Mg<sub>6</sub>S<sub>3</sub>Se<sub>2</sub>Te (P1); DFT-PBEsol (remark: doubtful); hole mass (harmonic mean over directions) 0.665 m_e
sodium tin arsenide (NaSnAs) (P3m1); WC; hole mass (harmonic mean over directions) 0.413 m_e